formula, case, method, ⁶⁹Ga quadrupole coupling constant [MHz], Voronoi atomic spin population ρ [electrons]
GaN, "complex of a missing gallium atom and arsenic on the nitrogen site, charge -2, spin 1/2, about Cs symmetry, nucleus: Ga with 4 N at 1.87 to 1.98 Å, 3.09 Å from the atom with the most spin, mean of 3 alike", DD-PBE0 on HSE06 geometries, -24.4, -0.001